{"compound": "interstitial H at the metastable form of the coincidence interface of NiAl(110) with N-terminated wurtzite AlN(000-1)", "system": "1 solute per 0.93 nm², 8:11 surface unit cell match, twist angle 12.4°, AlN strain 3.7% and -2.7%", "method": "r2SCAN", "remark": "this method missed its lab check; an idealized interface, with no sites tried inside the AlN; the clean interface may be only metastable; the conductor would break within itself first; the fracture surfaces are metastable; includes a transfer of charge that parted faces wouldn't have", "Rice-Wang change in cleavage work per impurity atom (negative when embrittling), impurity left on the AlN side of the cleaved interface [eV]": -2.42, "ΔW_sep (solute on the AlN fracture surface) [J/m2]": -0.42}
{"compound": "P substituting for Ni at the (110) twin boundary in MnP-type NiSi", "system": "one solute atom per 0.68 nm²", "method": "r2SCAN", "remark": "not checked against measurements; the fracture surfaces are metastable", "Rice-Wang change in work of separation per solute atom, solute at its most stable site on either fracture surface (negative if embrittling) [eV]": -2.97, "segregation-induced change in ideal work of fracture per unit area, solute at its most stable site on either fracture surface [J/m2]": -0.70, "E_seg^FS (substitutional in bulk NiSi → lowest-energy site on either fracture surface, negative = bound) [eV]": -3.57}
{"compound": "Ru segregated at the Σ5 (210)[001] symmetric tilt grain boundary in bcc Mo", "system": "solute concentration at the boundary of 1 atom/0.89 nm²", "method": "PBEsol", "remark": "only its sign in r2SCAN was checked against measurements; the fracture surfaces are metastable", "Rice-Wang change in work of separation per solute atom, solute at its most stable site on either fracture surface (negative if embrittling) [eV]": -0.02}
{"compound": "Co at the Σ3 symmetric tilt boundary with (111) boundary plane and [1-10] tilt axis in fcc Cu", "system": "solute concentration at the boundary of 1 atom/0.66 nm²", "method": "PBEsol", "remark": "only its sign in r2SCAN was checked against measurements", "Rice-Wang change in work of separation per solute atom, solute at its most stable site on either fracture surface (negative if embrittling) [eV]": 0.04}
{"compound": "P-for-Ir substitution at the Σ5 (310)[001] symmetric tilt grain boundary in IrAl of CsCl type", "system": "solute concentration at the boundary of 1 atom/0.85 nm²", "method": "RPBE", "remark": "not checked against measurements", "free-surface minus interface segregation energy per solute atom (Rice-Wang, negative = embrittling), with the solute at its as-cleaved surface site [eV]": -0.79}
{"compound": "Ta at the (10-13)[1-210] symmetric tilt grain boundary in hcp Ru", "system": "one solute atom per 0.67 nm²", "method": "RPBE", "remark": "only its sign in r2SCAN was checked against measurements", "Rice-Wang change in work of separation per solute atom, solute at its most stable site on either fracture surface (negative if embrittling) [eV]": 0.21}
{"compound": "Σ3 [1-10](112) symmetric tilt grain boundary in RuAl of CsCl type, doped with F on an interstitial site", "system": "solute concentration at the boundary of 1 atom/0.87 nm²", "method": "PBEsol", "remark": "not checked against measurements", "Rice-Wang change in work of separation per solute atom, solute at its most stable site on either fracture surface (negative if embrittling) [eV]": -3.90}
{"compound": "Mn on the Al sublattice at the metastable structure of the Σ5 (310)[001] symmetric tilt boundary in θ-CuAl2", "system": "solute concentration at the boundary of 1 atom/0.91 nm²", "method": "PBEsol", "remark": "not checked against measurements", "free-surface minus interface segregation energy per solute atom (Rice-Wang, negative = embrittling), with the solute at its as-cleaved surface site [eV]": 0.53}
{"compound": "Cl replacing Al at the coincidence interface between NiAl(110) and Ru(0001)", "system": "one solute per 0.93 nm² of interface, lattice-matched at 8:15 surface cells with a 30° twist, mismatch strain of -0.2% and -2.2% taken up by Ru", "method": "r2SCAN", "remark": "this method missed its lab check; an idealized interface, with no sites tried inside the Ru; the conductor would break within itself first", "Rice-Wang change in cleavage work per impurity atom (negative when embrittling), impurity left on the NiAl side of the cleaved interface [eV]": -3.29, "ΔW_sep (solute on the NiAl fracture surface) [J/m2]": -0.57}
{"compound": "Cl at the coincidence interface of Cu(111) with N-terminated wurtzite AlN(000-1)", "system": "one solute atom per 0.72 nm², matched at 13:9 surface cells, rotated by 13.9°, AlN strained by -2.2% and -2.2%", "method": "PBEsol", "remark": "the same calculation in r2SCAN missed its lab check; an idealized interface, with no sites tried inside the AlN; the fracture surfaces are metastable; the conductor would break within itself first; includes a transfer of charge that parted faces wouldn't have", "Rice-Wang change in cleavage work per impurity atom (negative when embrittling), impurity left on the AlN side of the cleaved interface [eV]": -1.76}
{"compound": "Zr substituting for Al at the Σ3 (112)[1-10] symmetric tilt grain boundary in NiAl with the CsCl structure", "system": "solute concentration at the boundary of 1 atom/0.80 nm²", "method": "PBEsol", "remark": "not checked against measurements", "Rice-Wang change in work of separation per solute atom, solute at its most stable site on either fracture surface (negative if embrittling) [eV]": -0.57}
{"compound": "Cu at the Σ5 (310)[001] symmetric tilt grain boundary in fcc Ir", "system": "one solute atom per 0.94 nm²", "method": "RPBE", "remark": "only its sign in r2SCAN was checked against measurements", "free-surface minus interface segregation energy per solute atom (Rice-Wang, negative = embrittling), with the solute at its as-cleaved surface site [eV]": -0.29}